Simulation summary

crystal, symmetry, case, theory, remark, result
In3Al2GaP3Sb3, Pmm2, -, r2SCAN, -, atomic volume 27.1 Å3/atom
Ru4TiGe3, Pmmm, -, MACE-MPA-0 (machine-learned potential), -, θD from elastic constants 445.8 K
NiPS(100) surface, P2_1/c, 11.0 Å thick film, HISS, doubtful: it includes the strain energy of another functional's geometry, surface energy γ 0.18 J m-2
Al6Au2Pd(100) surface, Immm, 6.3 Å thick film, r2SCAN, -, mean nearest-neighbor separation 2.543 Å; height difference between the highest and lowest nuclei in the film 4.210 Å; shortest nearest-neighbor distance 2.508 Å